| Compound | System | Method | Remark | Mean energy of the lowest Ti d majority-channel level in the conduction band above the VB edge [eV] | Bottom of the lowest majority-spin Ti d level in the conduction band, above the valence band edge [eV] | top of the lowest Ti d level for majority spin inside the conduction band, VBM-referenced [eV] | Filling fraction of the lowest majority-spin Ti d level resonant with the conduction band [%] | Ti contribution to the lowest Ti d level in the conduction band, majority-spin channel [%] |
|---|---|---|---|---|---|---|---|---|
| titanium-doped α-Ga2O3, R-3c, with Ti substituting for 1.56% of the Ga atoms (6.5×10²⁰ /cm³) | periodic array of neutral dopants, undoped r2SCAN lattice, site symmetry 1, no SOC | LAK on r2SCAN geometries | not checked against measurements; another form is close in energy, and other methods may prefer it | 4.96 | 4.91 | 5.01 | 0.0 | 86 |